compound  space group  case  method  remark  electron affinity [eV]
PtS2Se2Sn  -  neutral Se vacancy (next to 1 Pt and 2 Sn) in a sheet, 36-site supercell  HISS+SOC  doubtful  4.37
ScCuSe2  C2/m  (100) surface, 12.5 Å film  HSE12s  -  3.73
BiCuO2 (010) surface  #12  3.6 Å slab  DFT-r2SCAN  -  2.91
CdCu2GeSTe3 (010) surface  #8  12.7 Å slab  BEEF-vdW  -  4.71
KMoPO5Cl  P4/nmm  (100) surface, 9.7 Å film  DFT (LDA)  -  4.86
Al2GaO6Sc (10-10) surface  #164  10.9 Å slab  DFT (LDA)  -  3.94
plutonium tribromide  #63  two-dimensional crystal, number of layers: 1  LDA+U  -  5.21
ordered Zr0.5Ti0.5O2 (100) surface  #113  4.7 Å slab  HSE12  -  3.39
RbNa4I5  C2/m  (010) surface, 4.6 Å film  DFT-HSE06  -  1.83
CuLaO3 (010) surface  #57  19.0 Å slab  DFT-HSE06  -  3.70
Ba3Bi4Sc2 (110) surface  #12  13.8 Å slab  DFT-r2SCAN  -  2.77
H2INa  #11  two-dimensional crystal, 2-layer  N12  -  1.29